Within r2SCAN+rVV10 with HSE06 band edges, F on Se's site in Bi4Se3S3 (Pmc21) (site 2a at 0 0.05 0.71, in the growth that favours it most) (remark: further charges may be stable) is found to have a formation energy with Fermi level at valence band top (charge +1) of -0.63 eV and a formation energy with Fermi level at valence band top (charge -1) of 2.59 eV. a (0001)-oriented apatite-type Sr5(PO4)3F surface (terminated by a half-occupied layer of Sr over 3 O, from the bulk band edges) was studied in HSE06, where its electron affinity equals -0.61 eV. Within HSE06, the (110) surface of Sr3CuIrO6 (C2/c) (ending in SrO over O, from the bulk band edges) is found to have an electron affinity of 2.49 eV. Within r2SCAN, the (110) surface of Ag2CuGeS4 (I-4) (ending in half a plane of AgCu over S) is found to have a surface energy of 0.57 J/m2. Within r2SCAN+rVV10, a (31-2)-oriented monoclinic SbS2 surface (C2/m, #12) (terminated by S over S, S and SbS) is found to have a tensile surface stress averaged over directions of -0.2 N/m. V_O in zircon-type hafnium silicate was studied in PBE0, where its transition level above valence band (+2/0) equals 3.72 eV and its transition level above valence band (0/-2) equals 6.75 eV. Within r2SCAN, the (110) surface of FeCo3Ga2 (P4/mmm) (ending in FeCo3Ga2 over FeCo3Ga2) is found to have a tensile surface stress averaged over directions of 2.9 N/m. Zr_Y in tetragonal YVO4 (yttrium orthovanadate) (I41/amd, #141) (at the chemical potential limit most favorable to the defect) was studied in r2SCAN with HSE06 band edges (remark: further charges may be stable), where its formation energy with Fermi level at valence band top (charge +1) equals -3.06 eV and its formation energy with Fermi level at valence band top (charge 0) equals 0.57 eV. B migration by the interstitial mechanism in TiO2 (anatase, charge +3) was studied in r2SCAN (remark: this method missed its lab check), where its migration barrier (in all three dimensions) equals 1.16 eV. Within r2SCAN+rVV10 with HSE06 band edges, V_I in orthorhombic NbI4 (niobium tetraiodide) (Cmc21, #36) (Wyckoff site 8b, x = 0.24, y = 0.24, z = 0.84, at equilibrium with the host's decomposition phases) is found to have a formation energy with Fermi level in mid gap of 0.73 eV. Within r2SCAN, a substitutionally disordered alloy of Ba2LaNb0.75Bi0.25O6 (C2/m, #12) is found to have a mixing energy of 1.1 meV/atom, an interaction parameter of 0.058 eV per shared site, a density of 6.39 g/cm³ and a volume above Vegard's law of 0.0 %. a (101)-oriented tetragonal BaPtSn3 surface (I4mm, #107) (terminated by a half-occupied layer of Ba over Sn and Sn) was studied in r2SCAN, where its work function equals 2.82 eV. A substitutionally disordered alloy of Ta2B0.25Co0.75 (I4/mcm, #140) was studied in r2SCAN, where its mixing energy equals 41.0 meV/atom, its interaction parameter equals 0.656 eV per shared site, its density equals 15.18 g/cm³ and its volume above Vegard's law equals 0.3 %. Within r2SCAN with HSE06 band edges, Cl_O in orthorhombic BaCa2(CO3)2F2 (Cmcm, #63) (Wyckoff site 8g, x = 0.14, y = 0.63, z = 0.25) is found to have a unpaired electrons (charge +1) of 0.00, a unpaired electrons (charge 0) of 1 and a unpaired electrons (charge -1) of 0.00. C_N in monoclinic ordered Ga0.25Al0.75N (Pm, #6) (on the 1a site, fractional coordinates 0.39, 0, 1.0) was studied in r2SCAN with HSE06 band edges, where its unpaired electrons (charge +2) equals 3, its unpaired electrons (charge +1) equals 2, its unpaired electrons (charge 0) equals 1 and its unpaired electrons (charge -1) equals 0.00. orthorhombic PtO2 (platinum dioxide) (Cmce, #64) was studied in r2SCAN+rVV10, where its exfoliation energy equals 25.3 meV/Å², its exfoliation energy equals 71 meV/atom and its exfoliation energy from a better stacking equals 28.4 meV/Å². Within HSE06, Mg_Zn–V_Zn in monoclinic InGaZnO4 (IGZO) (P2/m, #10) (alloy with ordered site occupancy) is found to have a binding energy (positive if they attract) (Fermi level at mid-gap) of 0.05 eV and a binding energy (positive if they attract) (Fermi level at the conduction band's bottom) of 0.05 eV. Within r2SCAN, a (001)-oriented monoclinic Yb2Cr2C3 surface (C2/m, #12) (terminated by Yb over C) is found to have a work function of 2.24 eV. trigonal TiTeSe (P3m1, #156) was studied in r2SCAN+rVV10, where its states at Fermi level with spin-orbit coupling equals 0.35 per eV per atom. a (001)-oriented orthorhombic NiRu3Al4 surface (Pmmm, #47) (terminated by NiAl over Ru and, on the other side, terminated by Ru over Al) was studied in r2SCAN, where its mean surface energy equals 2.49 J/m² and its mean tensile surface stress averaged over directions equals 3.0 N/m. Cl_Se in trigonal selenium (P3121, #152) was studied in r2SCAN+rVV10 with HSE06 band edges, where its transition level above valence band (+1/0) equals 0.47 eV, its transition level below conduction band (+1/0) equals 1.10 eV, its transition level above valence band (0/-1) equals 0.85 eV and its transition level below conduction band (0/-1) equals 0.72 eV. Within r2SCAN, a (100)-oriented orthorhombic Y2RhB10 surface (Pbam, #55) (terminated by a half-occupied layer of B over Y) is found to have a work function of 4.02 eV. Within r2SCAN with HSE06 band edges, H_i in chalcopyrite Ga0.5Al0.5P is found to have an emission width at 300 K (electron capture at charge 0) of 0.57 eV. Within r2SCAN with HSE06 band edges, Zr_Sc in monoclinic SrSc2F8 (C2/m, #12) (remark: further charges may be stable) is found to have a unpaired electrons (charge +1) of 0.00 and a unpaired electrons (charge 0) of 1.